Simulation summary

crystal & symmetry & theory & remark & highest Γ-point phonon frequency [cm-1] \\
\hline
WTiO4 & I41md & PET-OMAD-S (machine-learned potential) & without LO-TO splitting & 742 \\
Ag3InGa3 & P63/mmc & DFT-PBEsol & without LO-TO splitting & 202 \\
La3RhAl3Ge2 & P-62m & DFT-PBEsol & without LO-TO splitting & 311 \\
Ni8Al & I4/mmm & PET-OMat-S (machine-learned potential) & without LO-TO splitting & 335 \\
InAlPSb & P3m1 & PET-MAD-S 1.6 (machine-learned potential) & without LO-TO splitting & 401 \\
Ti3TaRu2 & P4/mmm & SevenNet-l3i5 (machine-learned potential) & without LO-TO splitting & 303 \\
Cu2GeO3 & Cc & DFT-PBEsol & without LO-TO splitting & 730 \\
Hf2TaC2N & P3m1 & DFT-PBEsol & without LO-TO splitting & 634 \\